1. Cu2O(100) with 5.6 bridging OH per nm² (a model of copper's native oxide) versus amorphous SiO2 with 4.1 OH per nm², initial uptake of (benzene)(1,3-cyclohexadiene)ruthenium with no inhibitor, precursor at 10 Pa: transition-state theory on HSE06-D3(BJ)//r2SCAN+rVV10 (no better than guessing on published processes) (remark: r2SCAN+rVV10 missed its lab check on sticking probabilities; first steps on ideal surfaces, not a film's selectivity; one patch of a glass that a learned potential made; the limits are for a further step that takes 1 s or no time; the slab has a lower form; this approach missed its lab check on selectivity; uptake on SiO2 may be too low; uptake on oxidised Cu is rough) lower limit of log10 of the uptake rate on oxidised Cu over that on SiO$_2$ at 150 °C -9.8, lower limit of log10 of the uptake rate on oxidised Cu over that on SiO$_2$ at 250 °C -7.7, lower limit of log10 of the uptake rate on oxidised Cu over that on SiO$_2$ at 350 °C -6.3, upper limit of log10 of the uptake rate on oxidized Cu over that on SiO$_2$ at 150 °C -6.6, upper limit of log10 of the uptake rate on oxidized Cu over that on SiO$_2$ at 250 °C -2.5, upper limit of log10 of the uptake rate on oxidized Cu over that on SiO$_2$ at 350 °C 0.3